Calculated properties

VSn2 (P6222) by r2SCAN -> magnetization M 0.33 μB/atom
C8H20AsLiO4 (C2/c), at a pressure of 3 GPa by PBEsol+D3(BJ) -> magnetization M 0.06 μB/atom